DFT results

Fe6 cluster on Ag(111), lowest heaped or upright form
functional: r2SCAN+rVV10
closest Fe···Fe contact within the cluster: 2.23 Å
minimum distance to surface Ag atoms: 2.62 Å
sum of the Bader charges of the cluster atoms: 0.96 e
μ_spin(cluster), Hirshfeld: 19.0 μ_B
binding energy of the cluster to the surface, relative to the free cluster in the same frozen geometry (positive if bound): 7.28 eV

Fe_5/m-HfO₂(1̄11) with 2.3 terminal OH/nm² and 2.3 bridging OH/nm², lowest flat-lying form
functional: r2SCAN+rVV10
remark: the flat form isn't level
closest Fe···Fe contact within the cluster: 2.27 Å
minimum distance to surface O atoms: 1.98 Å
sum of the Bader charges of the cluster atoms: 0.73 e
μ_spin(cluster), Hirshfeld: 16.2 μ_B
binding energy of the cluster to the surface, relative to the free cluster in the same frozen geometry (positive if bound): 5.30 eV

cluster of 3 Fe atoms on the bare GaAs(110) surface, lowest flat-lying form
functional: r2SCAN+rVV10
remark: its magnetic state differs between methods
closest Fe···Fe contact within the cluster: 2.38 Å
minimum distance to surface As atoms: 2.44 Å
sum of the Bader charges of the cluster atoms: 1.32 e
μ_spin(cluster), Hirshfeld: 9.1 μ_B
binding energy of the cluster to the surface, relative to the free cluster in the same frozen geometry (positive if bound): 5.98 eV

Fe6 cluster on Pt(111), lowest flat-lying form
functional: r2SCAN+rVV10
remark: includes a change of the slab's own moment
closest Fe···Fe contact within the cluster: 2.46 Å
minimum distance to surface Pt atoms: 2.41 Å
sum of the Bader charges of the cluster atoms: 3.06 e
μ_spin(cluster), Hirshfeld: 20.8 μ_B
binding energy of the cluster to the surface, relative to the free cluster in the same frozen geometry (positive if bound): 18.08 eV